DFT results

Task: estimate the r2SCAN meta-GGA result for silicon incorporated on the zinc sublattice in zinc orthostannate (Zn$_{2}$SnO$_{4}$) (P4$_{1}$22, tetragonal) (Wyckoff position 4c, coordinated by 4 O at an average distance of 1.99 Å).
Answer: shortest Si–O bond length, q = +2 1.66 Å and Si off-site displacement, q = +2 0.02 Å

Q: What does DD-RSH-CAM give for silicon incorporated on the oxygen sublattice in tetragonal rutile stannic oxide (remark: this charge state isn't settled)?
A: The shortest Si–O bond length, q = +6 is 1.62 Å, the Si off-site displacement, q = +6 is 2.77 Å, the shortest Si–O bond length, q = +4 is 1.62 Å, the Si off-site displacement, q = +4 is 2.99 Å, the shortest Si–O bond length, q = +3 is 1.62 Å and the Si off-site displacement, q = +3 is 3.02 Å.

Task: estimate the DD-RSH-CAM result for Si on O's site in ferroelectric LiTaO3 (R3c).
Answer: shortest Si–O bond length, q = +6 1.78 Å, Si off-site displacement, q = +6 3.24 Å, shortest Si–O bond length, q = +4 1.81 Å, Si off-site displacement, q = +4 2.05 Å, shortest Si–O bond length, q = +2 1.69 Å and Si off-site displacement, q = +2 1.09 Å

Q: What does DD-RSH-CAM give for silicon incorporated on the tin sublattice in tetragonal stannous oxide (remark: this charge state isn't settled)?
A: The shortest Si–O bond length, q = +2 is 1.67 Å, the Si off-site displacement, q = +2 is 1.25 Å, the shortest Si–O bond length, q = 0 is 1.71 Å and the Si off-site displacement, q = 0 is 0.46 Å.

Q: What does HSE06 hybrid DFT give for silicon incorporated on the oxygen sublattice in YAG (yttrium aluminum garnet) (Ia$\bar{3}$d, cubic)?
A: The shortest Si–O bond length, q = 0 is 1.87 Å, the Si off-site displacement, q = 0 is 0.71 Å, the shortest Si–Al bond length, q = -2 is 2.19 Å and the Si off-site displacement, q = -2 is 0.66 Å.

Task: estimate the HSE06 hybrid DFT result for interstitial Si in α-TeO2 (P41212) (remark: this charge state isn't settled).
Answer: shortest Si–O bond length, q = +4 1.62 Å, shortest Si–O bond length, q = +3 1.62 Å, shortest Si–O bond length, q = +2 1.61 Å and shortest Si–O bond length, q = +1 1.61 Å

Q: What does r2SCAN meta-GGA give for silicon incorporated on the aluminum sublattice in rhombohedral LAO (R$\bar{3}$c, rhombohedral)?
A: The shortest Si–O bond length, q = +1 is 1.81 Å and the Si off-site displacement, q = +1 is 0.00 Å.

Q: What does r2SCAN meta-GGA give for interstitial Si in Dy2O3 (Ia-3)?
A: The shortest Si–O bond length, q = +4 is 1.64 Å, the shortest Si–O bond length, q = +2 is 1.73 Å and the shortest Si–O bond length, q = 0 is 1.74 Å.